Simulation summary

When MgFeRhO₄ (P4₁22, #91) (at 300 K) is calculated with r2SCAN+U, the phononic part of the thermal conductivity for heat flow along the crystallographic a axis is 24 W/(m K), the lattice contribution to the b-axis thermal conductivity is 24 W/(m K) and the lattice thermal conductivity along [001] is 26 W/(m K).

When holes in BeBr2 (Ibam) is calculated with HSE06+SOC, the peak τ-scaled power factor σS²/τ at 300 K is 18 ×10¹⁰ W/(m K² s), the peak τ-scaled power factor σS²/τ at 600 K is 27 ×10¹⁰ W/(m K² s) and the peak τ-scaled power factor σS²/τ at 900 K is 28 ×10¹⁰ W/(m K² s).

When GeSi₆₄ (P4̄3m, #215) is calculated with r2SCAN meta-GGA, the Ge RMS displacement per axis at 298 K is 0.158 Å and the Si RMS displacement per axis at 298 K is 0.080 Å.

When holes in InS (I4/mmm) is calculated with r2SCAN+SOC (remark: The undoped crystal's own electrons and holes change the coefficient by 10 μV/K or more up to 10¹⁹ per cm³ at 600 K and up to 10²⁰ at 900 K, and the second set's often at heavier doping and lower temperature too. Those values, of which some even have their sign reversed, hang on the gap, and on giving electrons and holes the same relaxation time. r2SCAN usually makes a gap too narrow. HSE06 gives these bands a gap of 0.63 eV), the (PF/τ)_max (600 K, abs(S) ≥ 100 μV/K) is 29 ×10¹⁰ W/(m K² s).